La6FeAs2 [P-62m]
functional: r2SCAN+rVV10
mean Bader basin volume (La): 26.6 Å³
mean Bader basin volume (Fe): 25.8 Å³
mean Bader basin volume (As): 32.0 Å³

potassium plumbate (K2PbO3) [Cmc2_1]
functional: r²SCAN
calculated least direct gap with spin-orbit coupling: 1.85 eV

CeAm2O6 [P-3m1]
functional: r²SCAN
mean interband ε2 from 800 to 2500 nm: 5.6

VF2 [P42/mnm]
functional: r2SCAN+U
bulk modulus: 106 GPa

FeNi12Si3 [P4/mmm]
functional: r²SCAN
log moment slope with log volume: 0.65
hydrostatic bulk modulus: 231 GPa

La3Rh2Ir7 [R-3m]
functional: r²SCAN
field gradient Vzz (Rh): -5.29 ×10²¹ V/m²
field gradient's asymmetry (Rh): 0.00

Ba2Cu2As3 [Cmcm]
functional: r2SCAN+rVV10
mean interband ε2 from 800 to 2500 nm: 11

K4Pa3SnO12 [Im-3m]
functional: r²SCAN
volume: 15.8 Å³ per atom

CaAu2In2 [P2_1/m]
functional: r²SCAN
width of hyperbolic range: 0.00 eV
mean interband ε2 from 800 to 2500 nm: 43

Sr3CaV4O12 [Cm]
functional: HSE
calculated band gap: 1.97 eV

Nb2CrMn [P4/mmm]
functional: r²SCAN
nearest neighbours (Nb–Mn): 2.66 Å
nearest neighbours (Nb–Cr): 2.67 Å

NaCu2NpCl8 [P-1]
functional: r2SCAN+rVV10
site moments (Cu): -0.36 μB
site moments (Np): 2.85 μB

SrMgCuGe2 [I-4m2]
functional: r²SCAN
electrons per atom (filled shells, Cu 3d): 9.8
band centre from the Fermi level (filled shells, Cu 3d): -2.93 eV
electrons per atom (filled shells, Ge 4s): 1.6
band centre from the Fermi level (filled shells, Ge 4s): -8.64 eV
electrons per atom (filled shells, Ge 4p): 3.8
band centre from the Fermi level (filled shells, Ge 4p): -2.52 eV

CaCu3(P2O7)2 [P2_1/c]
functional: r²SCAN
electron density of states mass: 16 m_e
effective density of conduction states at 300 K: 1.6e+21 per cm³
distance to the next conduction band of its spin: 0.26 eV
hole mass: 8.5 m_e
hole density of states mass: 8.0 m_e
effective density of valence states at 300 K: 5.6e+20 per cm³

PtAu2Sn6 [P-31m]
functional: r²SCAN
field gradient Vzz (Sn): -11.9 ×10²¹ V/m²
field gradient's asymmetry (Sn): 0.44

Na5UO5 [C2/m]
functional: r2SCAN+U
net moment: 0.00 μB per atom

SbAs3 [R3m]
functional: HSE
calculated band gap: 0.00 eV

MgZr2Ta [Pmmm]
functional: r²SCAN
resistivity times mean free path along worst axis: 18.8 ×10⁻¹⁶ Ω m²

AgSbO(SeO3)2 [Cmcm]
functional: HSE
calculated band gap: 3.27 eV

C6H4N2O4 [P2_1/c]
functional: r2SCAN+rVV10
distance to the next valence band: 0.00 eV

rubidium metaborate (RbBO2) [R-3c]
functional: r²SCAN
hole mass (in the ab plane): 6.8 m_e
hole mass (along c): 27 m_e

LiPuBr5 [C2/c]
functional: r2SCAN+U
volume: 36.1 Å³ per atom

V6Fe5Ru [Immm]
functional: r²SCAN
states at the Fermi level: 0.94 per eV per atom

Hf2CoGa3 [Cm]
functional: r²SCAN
volume: 16.2 Å³ per atom